DFT results

Compound; Space group; System; Theory; Remark; Result; experiment
fluorite-type Al2Cu; -; -; PBEsol+D3; doubtful: it includes the strain energy of another functional's geometry; formation energy from the elements -0.16 eV atom⁻¹; Al2Cu (θ, I4/mcm): formation enthalpy -40.2 kJ/mol
L12 MnNi3; Pm-3m; (111) surface, 8.1 Å film; DFT (LDA); -; total magnetic moment per atom 1.13 μB/atom; -